Zn3MgO4 (P21/m), neutral zinc-site vacancy (V_Zn) (site 1 of 3), simulation box of 32 atoms by DFT (PBEsol) → net spin moment of the cell 1.997 μB, largest spin moment on one atom 0.185 μB
(100) Al4InAs3Sb2 surface (C2), 4.7 Å thick film by hybrid DFT (HSE06) → ionization potential 5.0 eV
Mg2Cd3S5 (I-4m2), (100) surface, 6.1 Å film by WC → ionization potential 5.7 eV
(010) SnPb2S3 surface (Pmmn), 6.2 Å thick film by HISS → ionization potential 4.4 eV
AlNb2Ta (P4/mmm) by DFT-LDA → calculated band gap 0.0 eV
SnCoK2O4 (I-4), neutral tin-site vacancy (V_Sn), simulation box of 32 atoms by TASK → net spin moment of the cell 16 μB, largest spin moment on one atom 2.951 μB
Sr2OTe (P4/nmm) by hybrid DFT (HSE06) → lattice constant a 4.778 Å, lattice constant c 9.521 Å
Nb3TiC2Sn2 (P3m1) by DFT (r2SCAN) → density of states within about 0.4 eV of the Fermi level 0.507 states/eV per atom
(110) NiIrY2 surface (Fm-3m), 4.8 Å thick film by BLYP (remark: doubtful: it includes the strain energy of another functional's geometry) → surface energy 1.0 J/m²
FeLa2LiO6 (R-3), zinc substituting for iron (Zn_Fe), 1/4 substitution by r2SCAN+rVV10 (remark: not the ground state; doubtful: the k-points may have missed a band edge, or a crossing of bands) → calculated gap between filled and empty levels 0.082 eV
(11-20) Zn4SSe3 surface (P3m1), 5.9 Å thick film by DFT (PBEsol) → electron affinity 3.6 eV
IrNiSi (F-43m), (110) surface, 15.4 Å film by hybrid DFT (HSE06) → density of states within about 0.2 eV of the Fermi level 0.388 states/eV per atom